We ran r²SCAN on Mg2Ni2Si3 [C2/m] (+1% uniaxial strain along [100]) and found that its DOS near E$_{F}$ (about ±0.2 eV) is 0.281 states/eV per atom, its energy difference ΔE with respect to the unstrained lattice is 0.748 meV atom⁻¹ and its σ$_{uniaxial}$ (tensile > 0) is 1.790 GPa. When InMgSb [R3m, no. 160] (ε$_{biax}$ = -3.6% in the (0001) plane, all other strains zero) is calculated with rMS-RPBEl, the DOS near E$_{F}$ (about ±0.2 eV) is 0.315 states/eV per atom.